| crystal | symmetry | functional | maximum local moment m_max [μ_B] | net magnetization [T] | magnitude of the spin polarization at the Fermi level [%] | energy of the lowest non-ferromagnetic order relative to the ferromagnetic state [meV per magnetic atom] |
|---|---|---|---|---|---|---|
| CePdBi | P63/mmc | r2SCAN+rVV10 | 1.03 | 0.15 | 73 | 2 |